{"formula": "Th2Cu", "sg": "I4/mcm", "case": "on the lattice of Th2Au", "xc": "r²SCAN", "density of states within about 0.2 eV of the Fermi level [states/eV per atom]": 1.230}
{"formula": "orthorhombic ZrTaSi4 (zirconium tantalum silicide)", "sg": "F222", "xc": "SCAN", "density of states within about 0.2 eV of the Fermi level [states/eV per atom]": 0.200}